DFT results

- rhombohedral Y4Mg3Sn (R-3m, #166): r²SCAN incompressibility 51 GPa
- Sc2SiO5 (C2/c): r²SCAN incompressibility 164 GPa
- monoclinic MgSiAsP (Cc, #9): r²SCAN incompressibility 72 GPa
- Sc5Pt2 (C2/c): r²SCAN incompressibility 84 GPa
- orthorhombic Hf3NiO (Cmcm, #63): r²SCAN incompressibility 178 GPa
- SrCaMgAs2 (Cmc21): r2SCAN+rVV10 incompressibility 45 GPa
- orthorhombic PbAl4O7 (Pmn2_1, #31): r²SCAN incompressibility 49 GPa
- beta-MoGe2 (I4/mmm): r²SCAN incompressibility 177 GPa
- Mg5Rh6Ge (Immm): r²SCAN incompressibility 141 GPa
- Cs2AgSbCl6 double perovskite (Fm-3m, #225): r2SCAN+rVV10 incompressibility 32 GPa
- ZnSc2S4 thiospinel: r2SCAN+rVV10 incompressibility 85 GPa
- monoclinic LiBaCu4V3O13 (P2_1/m, #11): r2SCAN+U incompressibility 95 GPa